[DFT-HSE06] scandium niobate in #12, +2.4% biaxial (001) strain at constant perpendicular cell length: lowest zone-center optical phonon frequency (negative if imaginary) = -33.11 cm⁻¹
[DFT-r2SCAN] vacancy-ordered double perovskite cesium hexabromoplatinate: lowest zone-center optical phonon frequency (negative if imaginary) = 42.94 cm⁻¹, lattice thermal conductivity (κxx + κyy + κzz)/3 at 300 K = 0.433 W/(m K), isotropic average of the lattice thermal conductivity tensor at 300 K in the absence of isotopic disorder = 0.433 W/(m K)
[DFT-r2SCAN] Ni2CuPt3Nb6 in #12, at a pressure of 5 GPa: lowest zone-center optical phonon frequency (negative if imaginary) = 89.64 cm⁻¹
[MACE-MPA-0+D3(BJ) (machine-learned potential)] Sc2SSeH2 in #164: lowest zone-center optical phonon frequency (negative if imaginary) = 128.1 cm⁻¹